DFT results

compound & symmetry & case & theory & remark & result \\
\hline
O-covered TiN(111) (1 ML O in the sites the next N layer would occupy), 1/3 of the O carrying H & - & reaction O-H* + AlMe3 → O-AlMe2* + CH4 (AlMe3 = trimethylaluminium), 0.93 nm² of surface per supercell & rev-vdW-DF2//r2SCAN+rVV10 & not checked against measurements & adsorbed-product state energy with respect to the isolated reactants -2.09 eV; net reaction energy with reactants and products at infinite separation -1.91 eV; ΔE, separated reactants → separated products, annealed surface -2.30 eV; energy cost of desorbing the volatile by-product 0.18 eV \\
reaction Rh(cod)(Cp)* → Rh(Cp)* + cod* on Rh(211) & - & cod: 1,5-cyclooctadiene & harmonic transition-state theory on optB88-vdW//rev-vdW-DF2 & the same calculation in rev-vdW-DF2 missed its lab check on barriers; DFT didn't follow the whole path & log10(k1/s⁻¹), forward step, T = 200 °C 9.5; log10(k1/s⁻¹), forward step, T = 300 °C 10.2; log10(k1/s⁻¹), forward step, T = 400 °C 10.7; log₁₀(k_−1/s⁻¹), reverse step, per site with θ = 1 for each reacting adsorbate, T = 300 °C -4.0; log10 γ at 300 °C, γ = reaction probability per gas-surface collision 0.0 \\
amorphous InGaZnO4 cooled from the melt at 270 K/ps & - & O atom (bonded to 3 In and 1 Zn; 3.00 Å from the defect) at interstitial H (charge -1; as a hydroxyl; nearest metals In at 2.5 Å, In at 2.5 Å, In at 2.8 Å, Zn at 2.8 Å and In at 3.0 Å) & LAK on r2SCAN geometries & such values missed their lab check; a learned potential made the glass; metals trap two of the electrons, and in HSE06 such forms are almost never as stable as charge +1 & ¹⁷O quadrupole coupling constant (C_Q) 2.09 MHz \\
gas-phase protolysis RuCp2 + HI → RuCpI + CpH & - & - & PBE0-D3(BJ)//ωB97X-D3(BJ) & the same calculation in ωB97M-V missed its lab check on activation energies; the saddle lies below the separated products & enthalpic barrier at 298 K from infinitely separated reactants along the singlet reaction path 108.9 kJ mol⁻¹ \\
Mo(110), with half a layer of O in threefold hollows (2×1) & - & Hf atom (in C6H18HfN3; bonded to 3 N, and to 2 O of the surface) of reacted Hf(NMe2)4 (split into C6H18HfN3 (on Mo and O) and C2H6N (on Mo)), coverage 0.89 per nm² & PBEsol ΔSCF on r2SCAN+rVV10 geometries & not checked against measurements; other products may be lower; less sure for a transition metal in a compound & core-level Hf 4f7/2 binding-energy shift (relative to Hf bonded to 4 N in gaseous Hf(NMe2)4, after adding the adsorbate-free surface's work function) 0.50 eV \\
electron-attachment-induced fragmentation of vapor-phase NHCl2 into NHCl⁻ and neutral Cl & - & - & r2SCAN-D4//ωB97X-D3(BJ) & not checked against measurements & minimum energy thermochemically required for the reaction at 0 K 0.82 eV \\
amorphous Al2O3 with 7.2 OH per nm² & - & reaction [C2H5O]* + Mo(NtBu)2(NMe2)2 → NMe2* + [C2H5O]Mo(NtBu)2(NMe2) (Mo(NtBu)2(NMe2)2 = bis(tert-butylimido)bis(dimethylamido)molybdenum) at a full inhibitor layer of ethanol (bound by EtOH + OH* → C2H5O* + H2O; 5.4 per nm²), 1.11 nm² cell, gas at 10 Pa & transition-state theory on r2SCAN+rVV10 & not checked against measurements; from a constrained structure, not a true saddle; one patch of a glass that a learned potential made; the constraint may raise the top; the products lie above the transition state; the slab has a lower form; with estimated vibrations & log10 of the reactive sticking coefficient at 250 °C -20.3 \\
Ca-doped polar orthorhombic HfO2 (Pca2₁) with Ca on 3.12% of cation sites and charge-compensating vacancies on 1.56% of O sites & - & in-plane lattice fixed to the polar phase's (111) plane at -3% biaxial strain, most stable orientation of this phase, one Hf31CaO63 special quasirandom structure & r2SCAN+rVV10 & - & average Bader charge per Ca atom 1.57 e; average Bader charge per Hf atom 2.72 e; average Bader charge per O atom -1.36 e \\
the gas-phase dissociative ionization e⁻ + Fe(PF3)3 → Fe(PF3)2 + PF3⁺ + 2 e⁻ & - & - & PBE0-D3(BJ)//ωB97X-D3(BJ) & not checked against measurements & minimum energy thermochemically required for the reaction at 0 K 12.83 eV \\
the aqueous cleavage of the Ga-O bond of [Ga(OH)3-OSi(OH)3]⁻ (a cluster model of a silicate of Ga) by water & - & 3 further explicit waters, in pure water, hydrolysis & ωB97M-V/SMD//B3LYP-D4 & this method missed its lab check; the change with temperature is unreliable; the metal has fewer neighbors than in many solids, so may react far more easily than its film; the metal may hold too few waters; ωB97M-V's barriers on metals are below measured ones; forms with a further bridge, which can be much lower, were left out & overall free-energy barrier ΔG‡ (80 °C, largest climb from the reactants or any earlier minimum) 81.4 kJ mol⁻¹; log10(k_Eyring/s⁻¹) per bond at 80 °C in pure water 0.8; overall free-energy barrier ΔG‡ (160 °C, largest climb from the reactants or any earlier minimum) 97.7 kJ mol⁻¹; log10(k_Eyring/s⁻¹) per bond at 160 °C in pure water 1.2 \\
wurtzite-structure AlN with 33.3% of its cation sites occupied by La & - & (0001) film, εxx = εyy = -3%, single SQS cell (Al32La16N48) & r2SCAN+rVV10 & not checked against measurements & open-circuit longitudinal sound velocity along the c axis 6.70 km/s \\
bare Cu(111) slab & - & reaction [C2H3O2]* + HfCl4 → Cl* + [C2H3O2]HfCl3* at a full inhibitor layer of acetic acid (bound by AcOH → C2H3O2* + ½ H2; 6.7 per nm²), 1.48 nm² slab cell, gas phase at 10 Pa & transition-state theory on rev-vdW-DF2//r2SCAN+rVV10 & not checked against measurements; with estimated vibrations & log10 of the rate constant from the adsorbed state in s⁻¹ at 250 °C 7.2 \\
wurtzite Al0.75Sc0.25N with La on 8.33% of the cation sites & - & (0001) film at 0% biaxial strain, one quasi-random Al32Sc12La4N48 cell, single domain & LDA & not checked against measurements & piezoelectric tensor element e33 2.54 C m⁻²; piezoelectric tensor element e31 -0.70 C m⁻²; piezoelectric tensor element e15 -0.47 C m⁻²; piezoelectric stress constant e31,f of a clamped thin film -2.12 C m⁻² \\
the reaction SiCl2CH3* → CH3* + SiCl2* on Si-terminated IrSi(011) (axes b < a < c) & - & - & harmonic transition-state theory on r2SCAN+rVV10//rev-vdW-DF2 & the same calculation in rev-vdW-DF2 missed its lab check on barriers & log10(k1/s⁻¹), forward step, T = 200 °C 2.9; log10(k1/s⁻¹), forward step, T = 300 °C 4.6; log10(k1/s⁻¹), forward step, T = 400 °C 5.8; log₁₀(k_−1/s⁻¹), reverse step, per site with θ = 1 for each reacting adsorbate, T = 300 °C 0.0 \\
Ce-doped monoclinic Hf0.5Zr0.5O2 (P21/c) with 6.25% of cation sites substituted & - & in-plane lattice fixed to the polar phase's (001) plane at 0% biaxial strain, most stable orientation of this phase, one Hf15Zr15Ce2O64 special quasirandom structure & r2SCAN+rVV10 & not checked against measurements & shortest lattice parameter of the pseudocubic cell 5.067 Å; intermediate pseudo-cubic cell parameter 5.270 Å; longest pseudocubic axis 5.282 Å \\
a free-standing (0001) film of 5 cation layers cut from layered hexagonal (P63/mmc) AlN & - & indexed on a 3.3 × 3.3 × 4.1 Å cell, bare & HSE06 on r2SCAN+rVV10 geometries & this method missed its lab check; the k-mesh can miss a band edge & ionisation energy from the bulk band edge (mean of both faces) 5.46 eV \\
layered perovskite Sr2TiO4 (Ruddlesden-Popper) with 2 La in place of Sr and 2 Al in place of Ti for every 4 formula units & - & lowest arrangement found, stress-free, space group Pmma, the ideal Ruddlesden-Popper cell's axes a ≤ b & r2SCAN+rVV10 & not checked against measurements & lattice constant a 3.794 Å; lattice parameter b 3.794 Å; lattice constant c 12.650 Å; cell volume per formula unit 91.07 Å³; mean interoctahedral B–X–B bond angle 172.6 °; maximum lattice angle deviation from 90° 0.1 ° \\
bare W(110) slab & - & reaction HfCp(NMe2)3 → C11H22HfN3* + H* (by C-H scission; HfCp(NMe2)3 = (cyclopentadienyl)tris(dimethylamido)hafnium) at a full inhibitor layer of butylamine (bound by BuNH2 → C4H10N* + ½ H2; 6.1 per nm²), less one molecule per cell,, 1.48 nm² slab cell, gas phase at 10 Pa & transition-state theory on r2SCAN+rVV10 & not checked against measurements; from a constrained structure, not a true saddle; the inhibitors move aside, over an unknown barrier; with estimated vibrations & Ea(from adsorbed state, 250 °C) in the Arrhenius rate law 5.32 eV; log₁₀ of the Arrhenius prefactor for the surface reaction starting from the adsorbed state, in s⁻¹, at 250 °C 8.2; log10 of the rate constant from the adsorbed state in s⁻¹ at 250 °C -43.0; log10 of the reactive sticking coefficient at 250 °C -56.1 \\
non-crystalline In-Zn oxide of metal composition In:Zn = 1:2 & - & O atom (bonded to 2 In and 2 Zn; 2.87 Å from the defect) at interstitial H (charge -1; as H on metal; nearest metals Zn at 1.6 Å, Zn at 1.8 Å, Zn at 2.3 Å, Zn at 3.1 Å and In at 3.3 Å) & LAK on r2SCAN geometries & such values missed their lab check; a learned potential made the glass; usually not the lowest form at this charge; includes a lasting rearrangement of the glass & ¹⁷O quadrupole coupling constant (C_Q) 3.66 MHz \\
Ru(CH2C(CH)CH2)(CO)3 adsorbed on Ru/Si-terminated CsCl-type RuSi(110) & - & - & rev-vdW-DF2 & - & longest C-O bond length in the adsorbate 1.18 Å \\
a Si dangling bond (backed by three O) with P in place of the Si near the interface of nitrided SiO2 on Si(001) & - & 5.9 Å into the amorphous SiO2 from interface 1 & HSE06 & one site in one model; shallow levels aren't counted & stable charge state throughout the Si band gap 0.00 e \\
non-crystalline SiO2 carrying 4.1 OH per nm² of surface & - & S atom (bonded to O and Si of the surface) of adsorbed atomic S, coverage 0.69 × 10¹⁴ cm⁻² & r2SCAN+rVV10 & one small patch, and a learned potential made the glass; the surface is metastable, as it has a lower form; a bond of the surface opens & sulfur–oxygen bond distance to the surface 1.69 Å; sulfur–silicon bond distance to the surface 2.15 Å; vertical distance above the highest heavy atom of the adsorbate-free surface -0.9 Å \\
NH2/NH-terminated β-Si3N4(0001) with 6.0 NH2 nm⁻² and 6.0 NH nm⁻² & - & C atom (in C2H10HfN3; bonded to 3 H and N; one of 2 alike) of the adsorbed product of the step N-Hf(NH2)(NMe2)2* + NH3 → N-Hf(NH2)2(NMe2)* + HNMe2 (earlier: Hf(NMe2)4 binds at N-H and loses NMe2 as HNMe2, then NH3 replaces the grafted group's NMe2 with NH2, releasing HNMe2), coverage 0.67 × 10¹⁴ cm⁻² & r2SCAN+rVV10 & the product may have lower forms & shortest C-H bond distance 1.09 Å; C-H bond length (max) 1.10 Å; bond length d(C-N) 1.45 Å; vertical distance above the highest heavy atom of the adsorbate-free surface 2.6 Å \\
isolated slab with 8 metal-atom layers built from bulk ferroelectric Pca21 ZrO2 in the (010) orientation & - & polar along c, each face carrying 2 H2O per 27 Å² surface cell & r2SCAN+rVV10 & not checked against measurements & E_form from bulk monoclinic P21/c and free molecular H2O at 0 K 8.5 meV per cation; polymorph energy of the bulk from which the slab was cut, measured from the monoclinic (P21/c) bulk 34.8 meV per cation \\
elemental iron & Im-3m, cubic & nitrogen hopping between interstitial positions, ferromagnetic, NH3 and H2 partial pressures of 1 bar each, assuming a dilute solution and no compound formation & RPBE + harmonic transition-state theory & this method missed its lab check on diffusivities & log₁₀[Φ/(atoms m⁻¹ s⁻¹)] at 100 °C 2.1; log₁₀[Φ/(atoms m⁻¹ s⁻¹)] at 400 °C 11.8 \\
reaction intermediate of Rh(CH2CHCH2)(CO)2(g) + Si2H6(g) → Rh(SiH3)(CO)2(g) + SiH3CH2CHCH2(g) & - & singlet state, reacting bonds present: old Rh–C and new Rh–Si only & ωB97X-D3(BJ) & - & r_Rh–C (bond cleaved in the reaction) 2.16 Å; MBO of the Rh–C bond that breaks in the reaction 1.61; breaking Si–Si bond length 2.93 Å; breaking Si–Si bond order from Mayer analysis 0.17; Rh-Si internuclear distance for the bond formed in going from reactants to products 2.37 Å; Mayer bond order for the rhodium–silicon bond established in the course of the reaction 0.78 \\
zinc-blende GeSi & - & vanadium dopant on a silicon site, ordered alloy, lowest-energy configuration for each charge state & r²SCAN & not checked against measurements & one third of the trace of the isotropic elastic dipole tensor, Tr(P)/3, in the -1 charge state with the Fermi energy at the valence-band edge (positive if the defect expands the lattice) 3.3 eV \\
anatase-phase TiO2 in which 3 Ga and 3 Ta replace Ti atoms in a cell of 8 formula units & - & P1, one SQS relaxed to σij = 0, ideal anatase frame with a ≤ b, single domain, 0 K, constant strain & LDA & the same calculation in r2SCAN+rVV10 missed its lab check & large-signal εr (E ∥ b, ±1 MV/cm) 38.2; polarization change ΔP along b under a field of 1 MV/cm applied in the stiffer sense 3.21 μC cm⁻²; ESD at 1 MV/cm along b (stiffer bias polarity) 1.59 J/cm³; induced polarization ΔP at E = 1 MV/cm in the more polarizable sense of b 3.38 μC cm⁻²; energy storage density at 1 MV/cm along b, in the softer direction 1.69 J/cm³ \\
L11 CuPt & - & single-crystalline, specularity parameter p = 0, average over crystal orientations & RPBE + a Boltzmann size-effect model & not checked against measurements; its bulk resistivity comes from a calculation that missed its lab check & electrical resistivity as a 5 nm thin film at 295 K 12.9 μΩ·cm; electrical resistivity as a 10 nm thin film at 295 K 8.63 μΩ·cm; electrical resistivity as a 20 nm thin film at 295 K 6.29 μΩ·cm; electrical resistivity as a 50 nm thin film at 295 K 4.78 μΩ·cm \\
reaction Al(EtCp)Cl* → Al(EtCp)* + Cl* on Al-terminated RuAl(100) & - & - & RPBE//rev-vdW-DF2 & - & barrier height from the adsorbed reactant to the transition state 0.16 eV \\
amorphous In-Zn oxide (In:Zn = 1:1) & - & O atom (neighbours Zn at 1.90 Å (which has 4 O), Zn at 2.04 Å (4 O), In at 2.11 Å (6 O), In at 2.21 Å (6 O)), defect-free, quenched sample 1, 1 eV broadening, energy scale calibrated to ZnO's measured peak & r2SCAN with a full core hole & not checked against measurements; a learned potential made the glass & maximum cross-section σ_max of the 1st of 2 O K-edge absorption peaks 0.80 Mb; maximum cross-section σ_max of O K-edge absorption peak 2 of 2 0.94 Mb \\
CHOH adsorbed on Al-terminated Al3Ta(110) & - & - & rev-vdW-DF2 & this method missed its lab check & formation energy relative to CH4(g), H2O(g) and H2(g) 1.77 eV \\